We ran rev-vdW-DF2 on a neutral vacant titanium site (site 1 of 2) in Ru₆NbTa₂Ti₃ (I4/mmm) (24-atom supercell, referenced to the pure elements) (remark: doubtful: it includes the strain energy of another functional's geometry) and found that its formation energy E_f is 1.9 eV. When the neutral oxygen interstitial in TaZr₇C₄N₄ (Pm) (32-atom supercell, referenced to the pure elements) is calculated with hybrid DFT (HSE06) (remark: doubtful: it includes the strain energy of another functional's geometry), the formation energy E_f is -0.2 eV. We ran DFT (PBEsol) on neutral cesium on the potassium site in Pb₂In₂KCs (P4mm) (24-atom supercell, referenced to the pure elements) and found that its formation energy E_f is -0.1 eV. When a neutral vacant indium site (site 2 of 2) in In₂Zn₃Ge₃N₈ (Cmm2) (32-atom supercell, referenced to the pure elements) is calculated with PET-OMAD-S (machine-learned potential), the formation energy E_f is 4.0 eV. When a neutral vacant thallium site in TlYSeTe (R3m) (28-atom supercell, referenced to the pure elements) is calculated with GAM (remark: doubtful: it includes the strain energy of another functional's geometry), the formation energy E_f is 0.6 eV. We ran MACE-MPA-0 (machine-learned potential) on a neutral vacant antimony site in RhScLiSb (F4̄3m) (64-atom supercell, referenced to the pure elements) and found that its formation energy E_f is 2.7 eV. We ran hybrid DFT (HSE06) on the neutral hydrogen interstitial in In₅AgCa₂ (I4/mmm) (32-atom supercell, referenced to the pure elements) (remark: doubtful: it includes the strain energy of another functional's geometry) and found that its formation energy E_f is 0.2 eV. We ran hybrid DFT (HSE06) on a neutral vacant nitrogen site (site 3 of 5) in In₆N₅As (P3m1) (36-atom supercell, referenced to the pure elements) (remark: doubtful: it includes the strain energy of another functional's geometry) and found that its formation energy E_f is 1.9 eV. We ran DFT (r2SCAN) on a neutral vacant zirconium site (next to 5 Ge, 5 Ti and 5 Zr) in Ti₅Zr₅Ge₆ (Amm2) (32-atom supercell, referenced to the pure elements) and found that its formation energy E_f is 3.5 eV. We ran hybrid DFT (HSE06) on the neutral hydrogen interstitial in Al₃Ag₅ (Cm) (Ag-rich environment, 32 atoms per supercell) (remark: doubtful: it includes the strain energy of another functional's geometry) and found that its formation energy E_f is 1.0 eV. We ran DFT (LDA) on neutral tellurium on the indium site (site 2 of 2) in Ga₂In₃Te₅ (C2/m) (30-atom supercell, referenced to the pure elements) (remark: doubtful: it includes the strain energy of another functional's geometry) and found that its formation energy E_f is 0.8 eV. When a neutral vacant antimony site in Pb₂K₂AsSb (P3m1) (24-atom supercell, referenced to the pure elements) is calculated with MACE-MPA-0 (machine-learned potential), the formation energy E_f is 1.2 eV. We ran PET-OMat-S (machine-learned potential) on a neutral S vacancy (next to 1 Mo and 2 Nb) in a sheet of VMoNbS6 (27-atom cell, from the pure elements) and found that its formation energy E_f is 2.6 eV. When a neutral vacant tellurium site (site 2 of 5) in Bi₂Sb₄Se₄Te₅ (P1) (30-atom supercell, referenced to the pure elements) is calculated with N12 (remark: doubtful: it includes the strain energy of another functional's geometry), the formation energy E_f is 1.4 eV. We ran PET-OMat-S (machine-learned potential) on a neutral vacant selenium site (site 2 of 3) in Ga₂ZnSSe₃ (P1) (35-atom supercell, referenced to the pure elements) and found that its formation energy E_f is 2.4 eV. When a neutral Zn vacancy (site 1 of 2) in Cu2Zn3 (Fdd2) (30-atom cell, Zn-rich) is calculated with MACE-MPA-0 (machine-learned potential), the formation energy E_f is 0.7 eV. We ran rev-vdW-DF2 on a neutral vacant yttrium site (site 1 of 2) in Y₂H₂BrI₃ (P3m1) (32-atom supercell, referenced to the pure elements) and found that its formation energy E_f is 8.6 eV. We ran DFT (PBEsol) on a neutral vacant yttrium site in Ga₄InRhY (P4/mmm) (28-atom supercell, referenced to the pure elements) and found that its formation energy E_f is 2.9 eV. When a neutral Zn vacancy (site 2 of 3) in Sr2Zn4Ga3Ge (C222) (30-atom cell, from the pure elements) is calculated with hybrid DFT (HSE06) (remark: doubtful: it includes the strain energy of another functional's geometry), the formation energy E_f is 1.3 eV. When a neutral vacant carbon site (site 6 of 6) in V₂NbTa₃C₆ (P3m1) (48-atom supercell, referenced to the pure elements) is calculated with r²SCAN+D3(BJ), the formation energy E_f is 0.2 eV. When a neutral N vacancy (site 6 of 8) in Sc5In2GaN8 (Cm) (32-atom cell, from the pure elements) is calculated with DFT (PBEsol), the formation energy E_f is 2.4 eV. We ran hybrid DFT (HSE06) on a neutral vacant silicon site in Cr₃Zr₂Si (P6₃/mmc) (36-atom supercell, referenced to the pure elements) (remark: doubtful: it includes the strain energy of another functional's geometry) and found that its formation energy E_f is 5.1 eV. When a neutral vacant copper site (8-fold site) in Cu₃Sr₅ (Fmmm) (Cu-rich environment, 32 atoms per supercell) is calculated with DFT (r2SCAN), the formation energy E_f is 0.3 eV. When a neutral vacant yttrium site (8-fold site) in Y₄Mg₅Ca (P4/mmm) (40-atom supercell, referenced to the pure elements) is calculated with MS-PBEl (remark: doubtful: it includes the strain energy of another functional's geometry), the formation energy E_f is 1.9 eV. We ran DFT (PBEsol) on a neutral sulfur interstitial in Cu₄KS₃ (P4/mmm) (32-atom supercell, referenced to the pure elements) and found that its formation energy E_f is 1.4 eV. When a neutral vacant barium site in Al₂PtBa (R3m) (32-atom supercell, referenced to the pure elements) is calculated with r²SCAN+SOC (remark: doubtful: it includes the strain energy of another functional's geometry), the formation energy E_f is 1.9 eV. When a neutral vacant magnesium site (next to 10 Mg, 1 Si and 1 Zn) in ZnMg₁₄Si (P6̄m2) (32-atom supercell, referenced to the pure elements) is calculated with r²SCAN+rVV10 (remark: doubtful: it includes the strain energy of another functional's geometry), the formation energy E_f is 0.8 eV. We ran r²SCAN+rVV10 on a neutral Mn-on-Sn antisite in Ba3MnSn2O9 (P-3m1) (30-atom cell, from the pure elements) and found that its formation energy E_f is 0.2 eV. We ran DFT (r2SCAN) on neutral indium on the platinum site in InPd₂Pt (P4/mmm) (32-atom supercell, referenced to the pure elements) and found that its formation energy E_f is -0.8 eV. When a neutral Ga-on-Pd antisite (9-fold site) in Y3Pd4Ga4 (C2/m) (33-atom cell, from the pure elements) is calculated with DFT (r2SCAN), the formation energy E_f is 0.4 eV. When neutral indium on the aluminum site (site 2 of 2) in Al₃In₅N₈ (Pm) (32-atom supercell, referenced to the pure elements) is calculated with DFT (r2SCAN), the formation energy E_f is 3.4 eV. We ran PBEsol+D3(BJ) on a neutral vacant aluminum site (site 1 of 4) in Al₄Ga₃As₇ (Cm) (28-atom supercell, referenced to the pure elements) (remark: doubtful: it includes the strain energy of another functional's geometry) and found that its formation energy E_f is 4.0 eV.